- ScGaAlInO6 (No. 146): HSE06 hybrid DFT (remark: doubtful: it includes the strain energy of another functional's geometry) energy of mixing from ScGaAl2O6 and ScGaIn2O6 in the R3 structure 32.16 meV/atom